First-principles data

Crystal	Space group	Method	Result
N3 Y2 Zr2	C2/m, no. 12	DFT-r2SCAN	ρλ along the worst axis 32.5 ×10⁻¹⁶ Ω m²
Nb2 Ru1 Zr2	I4/mmm, no. 139	DFT-r2SCAN	ρλ along the worst axis 28.7 ×10⁻¹⁶ Ω m²
Ca7 Mn7 O23 Sr1 Ti1	P1, no. 1	r2SCAN+U	ρλ along the worst axis 94.9 ×10⁻¹⁶ Ω m²; current spin polarisation P 100 %
Fe2Pd4Au3	C2/m	DFT-r2SCAN	ρλ along the worst axis 14.6 ×10⁻¹⁶ Ω m²; current spin polarisation P 49 %